Simulation summary

[LAK on r²SCAN geometries] amorphous InGaZnO4, In atom (bonded to 5 O at 2.05 to 2.42 Å), defect-free, quenched sample 6 (remark: such values missed their lab check, which had only other elements; a learned potential made the glass): C_Q(¹¹⁵In) = 228 MHz